Simulation summary

MoWCo4Ni2 (space group Cmmm, No. 65) was studied in LDA, where its volume equals 11.0 Å³ per atom.

A (0001) slab of Ta2Mo3 (space group R-3m, No. 166) (18.5-Å-thick slab) was studied in PBEsol, where its density of states within about 0.2 eV of the Fermi level equals 0.727 states/eV per atom.